According to DFT (r2SCAN), an In atom (bonded to 5 O; 2.86 Å from the defect) at an O vacancy (charge +2; the missing O was bonded to 1 In, 1 Ga and 2 Zn; nearest metals Zn at 2.0 Å, Ga at 2.1 Å, Zn at 2.1 Å, In at 2.9 Å and Zn at 3.1 Å) in amorphous InGaZnO4 with a low mass density of 4.75 g cm⁻³ (remark: not checked against measurements; a learned potential made the glass; without the cell's charged background, about 0.2 eV higher per unit of positive charge; with the core hole its sign may differ) has a ΔEB(In 1s, initial state) with respect to the pristine-film In average of 0.33 eV and a ΔEB(In 1s, initial state) with respect to the same site in the defect-free cell of 0.21 eV.
At the DFT (r2SCAN) level, an In atom (bonded to 6 O; 3.64 Å from the defect) at interstitial H (charge +1; as a hydroxyl; nearest metals Zn at 2.4 Å, Zn at 2.6 Å, In at 2.7 Å, In at 2.9 Å and Zn at 3.0 Å) in a-InGaZnO (In:Ga:Zn = 5:1:6) (remark: not checked against measurements; a learned potential made the glass; without the cell's charged background, about 0.2 eV higher per unit of positive charge; with the core hole its sign may differ) shows a ΔEB(In 1s, initial state) with respect to the pristine-film In average of 0.04 eV and a ΔEB(In 1s, initial state) with respect to the same site in the defect-free cell of -0.01 eV.
At the DFT (r2SCAN) level, an In atom (neighbours O at 2.10, 2.13, 2.14, 2.28 and 2.37 Å; H at 1.91 Å; nearest metal Ga at 3.04 Å; 1.91 Å from the defect) at an O vacancy holding one H (charge -1; as H on metal; the missing O was bonded to 3 In and 1 Zn; nearest metals In at 2.2 Å, In at 2.2 Å, Zn at 2.3 Å, In at 2.3 Å and Ga at 3.2 Å) in amorphous In-Ga-Zn oxide (In:Ga:Zn = 4:2:3) (remark: not checked against measurements; a learned potential made the glass; it may ionize in a larger cell; metals trap two of the electrons, and in HSE06 such forms are almost never as stable as charge +1; without the cell's charged background, about 0.2 eV higher per unit of positive charge; with the core hole its sign may differ) shows a ΔEB(In 1s, initial state) with respect to the pristine-film In average of 0.34 eV and a ΔEB(In 1s, initial state) with respect to the same site in the defect-free cell of 0.30 eV.
At the DFT (r2SCAN) level, an In atom (bonded to 5 O and 1 H; to 6 O without the defect; 2.31 Å from the defect) at an O vacancy holding one H (charge +1; as H on metal; the missing O was bonded to 4 In; nearest metals In at 2.2 Å, In at 2.2 Å, In at 2.3 Å, In at 2.3 Å and In at 3.4 Å) in a-InGaZnO (In:Ga:Zn = 10:1:1) (remark: not checked against measurements; a learned potential made the glass; without the cell's charged background, about 0.2 eV higher per unit of positive charge; with the core hole its sign may differ) shows a ΔEB(In 1s, initial state) with respect to the pristine-film In average of 0.25 eV and a ΔEB(In 1s, initial state) with respect to the same site in the defect-free cell of 0.39 eV.
According to DFT (r2SCAN), an In atom (bonded to 5 O and 1 H; to 6 O without the defect; 1.93 Å from the defect) at interstitial H (charge -1; as H on metal; nearest metals Zn at 1.6 Å, In at 1.9 Å, In at 3.0 Å, Zn at 3.3 Å and Zn at 3.3 Å) in amorphous In-Ga-Zn oxide (In:Ga:Zn = 2:2:1) (remark: not checked against measurements; a learned potential made the glass; usually not the lowest form at this charge; includes a lasting rearrangement of the glass; without the cell's charged background, about 0.2 eV higher per unit of positive charge; with the core hole its sign may differ) has a ΔEB(In 1s, initial state) with respect to the pristine-film In average of -0.33 eV and a ΔEB(In 1s, initial state) with respect to the same site in the defect-free cell of 0.22 eV.
According to DFT (r2SCAN), an In atom (neighbours O at 2.10, 2.25, 2.25, 2.26, 2.27 and 2.28 Å; nearest metal In at 3.19 Å) in In2O3 in the amorphous state (quenched structure 3, no defects) (remark: not checked against measurements; a learned potential made the glass) has a ΔEB(In 1s, initial state) with respect to the pristine-film In average of 0.16 eV.
At the DFT (r2SCAN) level, an In atom (bonded to 4 O and 1 H; to 5 O without the defect; 2.16 Å from the defect) at an O vacancy holding two H (charge +2; as one H on metal and a hydroxyl; the missing O was bonded to 4 In; nearest metals In at 1.9 Å, In at 2.2 Å, In at 2.3 Å, In at 2.3 Å and Zn at 3.5 Å) in indium zinc oxide (amorphous, 1 In per 1 Zn) (remark: not checked against measurements; a learned potential made the glass; without the cell's charged background, about 0.2 eV higher per unit of positive charge; with the core hole its sign may differ) shows a ΔEB(In 1s, initial state) with respect to the pristine-film In average of 0.45 eV and a ΔEB(In 1s, initial state) with respect to the same site in the defect-free cell of 0.34 eV.
At the DFT (r2SCAN) level, an In atom (neighbours O at 2.07, 2.10, 2.12, 2.26 and 2.36 Å; H at 1.87 Å; nearest metal Ga at 3.04 Å; 1.87 Å from the defect) at interstitial H (charge -1; as H on metal; nearest metals In at 1.9 Å, In at 2.0 Å, In at 2.4 Å, Ga at 2.7 Å and Ga at 3.2 Å) in amorphous In-Ga oxide (In:Ga = 2:1) (remark: not checked against measurements; a learned potential made the glass; usually not the lowest form at this charge; without the cell's charged background, about 0.2 eV higher per unit of positive charge; with the core hole its sign may differ) shows a ΔEB(In 1s, initial state) with respect to the pristine-film In average of -0.23 eV and a ΔEB(In 1s, initial state) with respect to the same site in the defect-free cell of 0.35 eV.
According to DFT (r2SCAN), an In atom (bonded to 6 O; 2.89 Å from the defect) at interstitial H (charge -1; as a hydroxyl; nearest metals Zn at 2.5 Å, Ga at 2.9 Å, In at 2.9 Å, Ga at 2.9 Å and In at 3.0 Å) in a-InGaZnO (In:Ga:Zn = 3:1:2) (remark: not checked against measurements; a learned potential made the glass; it may ionize in a larger cell; metals trap two of the electrons, and in HSE06 such forms are almost never as stable as charge +1; without the cell's charged background, about 0.2 eV higher per unit of positive charge; with the core hole its sign may differ) has a ΔEB(In 1s, initial state) with respect to the pristine-film In average of -0.22 eV and a ΔEB(In 1s, initial state) with respect to the same site in the defect-free cell of 0.09 eV.
At the DFT (r2SCAN) level, an In atom (bonded to 5 O; 3.87 Å from the defect) at an O vacancy holding one H (charge -1; as H on metal; the missing O was bonded to 4 In; nearest metals In at 2.1 Å, In at 2.3 Å, In at 2.3 Å, In at 2.6 Å and Ga at 3.1 Å) in amorphous In-Ga oxide (In:Ga = 1:1) (remark: not checked against measurements; a learned potential made the glass; it may ionize in a larger cell; metals trap two of the electrons, and in HSE06 such forms are almost never as stable as charge +1; without the cell's charged background, about 0.2 eV higher per unit of positive charge; with the core hole its sign may differ) shows a ΔEB(In 1s, initial state) with respect to the pristine-film In average of 0.27 eV and a ΔEB(In 1s, initial state) with respect to the same site in the defect-free cell of 0.03 eV.
According to DFT (r2SCAN), an In atom (neighbours O at 2.05, 2.12, 2.13, 2.17 and 2.22 Å; nearest metal Zn at 2.92 Å; 2.35 Å from the defect) at an O vacancy (charge +2; the missing O was bonded to 2 In and 1 Zn; nearest metals Zn at 2.1 Å, In at 2.2 Å, In at 2.3 Å, In at 3.3 Å and Zn at 3.5 Å) in a-InGaZnO (In:Ga:Zn = 2:1:3) (remark: not checked against measurements; a learned potential made the glass; without the cell's charged background, about 0.2 eV higher per unit of positive charge; with the core hole its sign may differ) has a ΔEB(In 1s, initial state) with respect to the pristine-film In average of -0.08 eV and a ΔEB(In 1s, initial state) with respect to the same site in the defect-free cell of 0.86 eV.
At the DFT (r2SCAN) level, an In atom (with a share of the trapped electrons; neighbours O at 2.07, 2.18, 2.29 and 2.46 Å; nearest metal In at 2.87 Å; 3.53 Å from the defect) at interstitial H (charge -1; as a hydroxyl; nearest metals Zn at 2.6 Å, In at 2.8 Å, In at 2.9 Å, In at 3.1 Å and In at 3.1 Å) in amorphous In-Ga-Zn oxide (In:Ga:Zn = 5:1:3) (remark: not checked against measurements; a learned potential made the glass; metals trap two of the electrons, and in HSE06 such forms are almost never as stable as charge +1; includes a lasting rearrangement of the glass; without the cell's charged background, about 0.2 eV higher per unit of positive charge; with the core hole its sign may differ) shows a ΔEB(In 1s, initial state) with respect to the pristine-film In average of 0.41 eV and a ΔEB(In 1s, initial state) with respect to the same site in the defect-free cell of 0.16 eV.
According to DFT (r2SCAN), an In atom (with a share of the trapped electrons; neighbours O at 2.12, 2.14, 2.20 and 2.63 Å; nearest metal In at 2.69 Å; 2.9 Å from the defect) at interstitial H (charge -1; as a hydroxyl; nearest metals In at 2.4 Å, In at 2.4 Å, In at 2.5 Å, In at 2.9 Å and Ga at 3.0 Å) in a-InGaZnO (In:Ga:Zn = 4:1:1) (remark: not checked against measurements; a learned potential made the glass; metals trap two of the electrons, and in HSE06 such forms are almost never as stable as charge +1; includes a lasting rearrangement of the glass; without the cell's charged background, about 0.2 eV higher per unit of positive charge; with the core hole its sign may differ) has a ΔEB(In 1s, initial state) with respect to the pristine-film In average of 0.70 eV and a ΔEB(In 1s, initial state) with respect to the same site in the defect-free cell of 0.36 eV.
According to DFT (r2SCAN), an In atom (bonded to 6 O; 3.21 Å from the defect) at interstitial H (charge -1; as a hydroxyl; nearest metals Ga at 2.5 Å, Ga at 2.5 Å, In at 2.5 Å, In at 2.6 Å and In at 2.7 Å) in amorphous In-Ga oxide (In:Ga = 3:1) (remark: not checked against measurements; a learned potential made the glass; metals trap two of the electrons, and in HSE06 such forms are almost never as stable as charge +1; without the cell's charged background, about 0.2 eV higher per unit of positive charge; with the core hole its sign may differ) has a ΔEB(In 1s, initial state) with respect to the pristine-film In average of 0.32 eV and a ΔEB(In 1s, initial state) with respect to the same site in the defect-free cell of 0.24 eV.